Compound & System & Theory & Remark & Bond distance R(Al–C) [Å] & Minimum bond distance r$_{min}$(Al–Cl) [Å] & Distance from Al to its farthest bonded Cl neighbor [Å] & d$_{min}$(Al_ads–O_surf) [Å] & Maximum bond length r$_{max}$(Al–O_surf) [Å] & z − z(top heavy atom of the adsorbate-free surface) [Å] \\
\hline
amorphous HfO$_2$ with 6.7 OH groups/nm² & Al atom (bonded to C and 2 Cl, and to 2 O of the surface) of intact adsorbed AlMeCl2, coverage 0.84 per nm² & r2SCAN+rVV10 & one small patch, and a learned potential made the glass; partly dissociated, with a bond stretched by over 18% & 1.94 & 2.32 & 2.59 & 1.83 & 1.84 & 0.2 \\